Task: estimate the DFT (r2SCAN) result for Hf2PdIn in P4/mmm.
Answer: ρ 12.26 g/cm3, mean nearest-neighbour distance 2.929 Å, cell length a 3.089 Å, c 8.203 Å and mean bond length between the Pd site and its 12 nearest neighbours 2.947 Å

Task: estimate the hybrid DFT (HSE06) result for hexagonal CdRbP in P-6m2, No. 187.
Answer: calculated band gap Eg 0.86 eV

Task: estimate the DFT (PBEsol) result for tetragonal Pt2FeCr in I-4m2, No. 119.
Answer: average volume per atom 13.5 Å^3/atom

Task: estimate the DFT (PBEsol) result for RuO2 in P42/mnm.
Answer: DOS near EF (about ±0.2 eV) 0.582 states/eV per atom

Q: What does DFT (r2SCAN) give for rhombohedral Au6Nb2Ta in R-3m, No. 166 (pressure: 6 GPa)?
A: The calculated band gap Eg is 0.00 eV.

Q: What does DFT (r2SCAN) give for GaB2NAs2 in P3m1?
A: The average volume per atom is 13.1 Å^3/atom.

Q: What does SevenNet-0+D3(BJ) (machine-learned potential) give for CsMg4P2As in P4/mmm?
A: The lowest zone-centre optic mode frequency (negative when imaginary) is 39.20 cm^-1.

Q: What does hybrid DFT (HSE06) give for monoclinic Cu3YLa2O6 in C2/m, No. 12 (remark: doubtful: it includes the strain energy of another functional's geometry)?
A: The mixing energy relative to LaCuO2 and YCuO2 in the R-3m structure is 8.742 meV/atom.

Task: estimate the DFT (r2SCAN) result for orthorhombic Al2CuIr in Cmme, No. 67 (remark: doubtful).
Answer: ρ(300 K) 24.6 μΩ-cm

Task: estimate the DFT (r2SCAN) result for tetragonal B5N4Sb in I-4m2, No. 119.
Answer: average volume per atom 8.2 Å^3/atom

Q: What does r²SCANh give for rhombohedral Al6GaP4As3 in R3m, No. 160 (+2% biaxial (11-20) strain at constant perpendicular cell length)?
A: The calculated lowest direct bandgap is 2.348 eV.

Q: What does optPBE-vdW give for β-CuCNS in P63mc, No. 186 (+1% biaxial (10-10) strain at constant perpendicular cell length)?
A: The strain energy is 1.375 meV/atom and the mean biaxial stress (tension positive) is 1.410 GPa.

Q: What does GW (G0W0 from r²SCAN) give for tetragonal Sc3Cu3SiSe8 in P-4, No. 81?
A: The calculated lowest direct bandgap is 2.153 eV.

Task: estimate the hybrid DFT (HSE06) result for tetragonal ZnPdZr4 in P4/mmm, No. 123.
Answer: heat of formation -0.40 eV/atom

Task: estimate the DFT (PBEsol) result for tetragonal Ru3Sc2Hf in P4/mmm, No. 123 (remark: without LO-TO splitting).
Answer: highest Γ-point phonon frequency 308 cm^-1

Task: estimate the DFT (r2SCAN) result for delafossite copper(I) aluminate in R-3m, No. 166 (-3% biaxial (11-20) strain at constant perpendicular cell length).
Answer: strain energy 34.74 meV/atom and mean biaxial stress (tension positive) -19.61 GPa

Q: What does LDA (VWN) give for Ti3MoCuNi in I4/mmm?
A: The DOS near EF (about ±0.4 eV) is 1.124 states/eV per atom.

Task: estimate the PBE0 result for stannite CdAg2GeSe4 in I-42m, No. 121.
Answer: average volume per atom 26.6 Å^3/atom

Task: estimate the DFT (r2SCAN) result for tetragonal PtCoSi4 in P4/mmm, No. 123 (pressure: 6 GPa).
Answer: ρ(300 K) 13.8 μΩ-cm

Task: estimate the DFT (r2SCAN) result for hexagonal TiZrGe in P-62m, No. 189.
Answer: DOS near EF (about ±0.2 eV) 0.573 states/eV per atom

Q: What does DFT (PBEsol) give for monoclinic SnCoNa2O4 in P2/m, No. 10?
A: The incompressibility is 104 GPa.

Q: What does hybrid DFT (HSE06) give for monoclinic NiRhHg3Mg in C2/m, No. 12 (pressure: 4 GPa)?
A: The calculated band gap Eg is 0.00 eV.

Q: What does hybrid DFT (HSE06) give for orthorhombic PdRb2F2Br2 in Pmm2, No. 25 (at the lattice parameters of Rb2PdF2Cl2)?
A: The calculated band gap Eg is 2.47 eV.

Task: estimate the PET-MAD-S 1.6 (machine-learned potential) result for triclinic ordered In1.5Ga1.5NPAs in P1, No. 1.
Answer: G_VRH 44.03 GPa, Hill Young's modulus EH 112.3 GPa, highest zone-center phonon frequency of the computed cell 535.6 cm^-1, mixing energy relative to Ga3NPAs and In3NPAs in the Cm structure 57.71 meV/atom, Hill-averaged Poisson ratio 0.276 and Vickers hardness (empirical model) 6.648 GPa